When the (10-1) facet of La6Ir2O (P21/c) (terminated by O over Ir) is calculated with r2SCAN meta-GGA, the work function φ is 2.90 eV.

We ran r2SCAN meta-GGA on the (001) facet of Ca2NiRhSn4 (Amm2) (terminated by Ca over 2 Sn and Rh) and found that its work function φ is 2.84 eV.

When the (100) surface of paramontroseite VO2 (Pnma) (ending in O over V) is calculated with r2SCAN meta-GGA, the work function φ is 5.96 eV. As measured, VO2 (P21/c) has a work function of 4.81 eV.

When the (100) facet of Ba5Si3 (P4/ncc) (terminated by Ba over Ba and Si) is calculated with r2SCAN meta-GGA, the work function φ is 2.10 eV.

When the (101) surface of Ca2FeNi3Ge4 (P-4m2) (ending in FeGe over NiGe) is calculated with r2SCAN meta-GGA, the work function φ is 4.59 eV.

We ran r2SCAN meta-GGA on the (100) facet of NbRhIr2 (P4/mmm) (terminated by NbIr over RhIr) and found that its work function φ is 4.95 eV.

When the (100) surface of Ni2TiSn (Fm-3m) (ending in TiSn over 2 Ni) is calculated with r2SCAN meta-GGA, the work function φ is 3.87 eV.

We ran r2SCAN meta-GGA on the (110) facet of L12 Mg3In (Pm-3m) (terminated by MgIn over 2 Mg) and found that its work function φ is 3.86 eV.

When the (110) facet of Sr4Ir6O19 (I23) (terminated by 0.5 Sr (out of SrO2) over IrO2, 3 O, 2 Ir, 3 O, IrO2, SrO2 and Ir) is calculated with r2SCAN meta-GGA, the work function φ is 5.34 eV.

When the (110) facet of Ta2Co (I4/mcm) (terminated by 2 Ta over Ta) is calculated with r2SCAN meta-GGA, the work function φ is 3.85 eV.

We ran r2SCAN meta-GGA on the (10-11) facet of MgZn2-type ScRe2 (terminated by ScRe over Sc) and found that its work function φ is 3.39 eV.

We ran r2SCAN meta-GGA on the (131) surface of MnAl2 (Cmcm) (ending in MnAl2 over MnAl2) and found that its work function φ is 4.37 eV.

When the (110) facet of titanium diantimonide (I4/mcm) (terminated by 2 Sb over Sb) is calculated with r2SCAN meta-GGA, the work function φ is 4.94 eV.

We ran r2SCAN meta-GGA on the (11-21) facet of ZrNiGa (P-62m) (terminated by NiGa over Zr) and found that its work function φ is 4.38 eV.

We ran r2SCAN meta-GGA on the (110) facet of CaPtSi (P213) (terminated by CaPtSi over PtSi) and found that its work function φ is 3.66 eV.

When the (001) surface of ZrCuGeP (P4/nmm) (ending in P over Zr) is calculated with r2SCAN meta-GGA, the work function φ is 5.29 eV.

When the (411) facet of Ga-1212 (Sr2YCu2GaO7) (terminated by Sr over Cu2O4 (out of Cu2O5) and Y2O) is calculated with r2SCAN meta-GGA, the work function φ is 4.36 eV.

When the (110) surface of Ag3CrF7 (Cm) (ending in F over Ag) is calculated with r2SCAN meta-GGA, the work function φ is 6.57 eV.

We ran r2SCAN meta-GGA on the (010) surface of Hf2Ni3Rh3 (Pmmm) (ending in Ni3Rh over Hf2Rh2) and found that its work function φ is 4.39 eV.

We ran r2SCAN+rVV10 on the (01-12) facet of Bi8Te3 (R-3m) (terminated by Bi over Te and Bi) and found that its work function φ is 4.18 eV.

When the (0001) facet of Cr3N2 (R-3c) (terminated by N over 3 Cr) is calculated with r2SCAN meta-GGA, the work function φ is 5.04 eV.

We ran r2SCAN meta-GGA on the (10-1) facet of Ca4Ir8As7 (P21/m) (terminated by Ir over Ca) and found that its work function φ is 3.90 eV.

We ran r2SCAN meta-GGA on the (110) facet of A15 V3Al (terminated by half a plane of V over 2 Al) and found that its work function φ is 3.95 eV.

We ran r2SCAN meta-GGA on the (100) facet of Y2RhGa3 (Cm) (terminated by half a plane of Y over Ga) and found that its work function φ is 3.77 eV.